Calculated properties

SrMgAg₂Sn₂ (P3̄m1) | r2SCAN | avg. Bader charge (Sr): 1.38 e | avg. Bader charge (Mg): 1.58 e | avg. Bader charge (Ag): -0.81 e | avg. Bader charge (Sn): -0.67 e
LaIrAl₂ (R3̄m) | r2SCAN | avg. Bader charge (La): 1.43 e | avg. Bader charge (Ir): -4.15 e | avg. Bader charge (Al): 1.36 e
TaNb₄W₃ (Pmna) | r2SCAN | avg. Bader charge (Ta): 0.31 e | avg. Bader charge (Nb): 0.41 e | avg. Bader charge (W): -0.65 e
NiZrTeO6 (P-31c) | r2SCAN+U | avg. Bader charge (Ni): 1.44 e | avg. Bader charge (Zr): 2.69 e | avg. Bader charge (Te): 3.41 e | avg. Bader charge (O): -1.26 e
Nd₇NiBr₁₂ (R3̄) | r2SCAN+rVV10 | avg. Bader charge (Nd): 1.63 e | avg. Bader charge (Ni): -2.48 e | avg. Bader charge (Br): -0.75 e
MnFeAl₂ (Pmm2) | r2SCAN | avg. Bader charge (Mn): -0.53 e | avg. Bader charge (Fe): -0.90 e | avg. Bader charge (Al): 0.72 e
La₆Ni₂Ge (Immm) | r2SCAN | avg. Bader charge (La): 0.80 e | avg. Bader charge (Ni): -1.44 e | avg. Bader charge (Ge): -1.91 e
Sc₅GaGe₂ (I4/mcm) | r2SCAN | avg. Bader charge (Sc): 1.36 e | avg. Bader charge (Ga): -2.49 e | avg. Bader charge (Ge): -2.04 e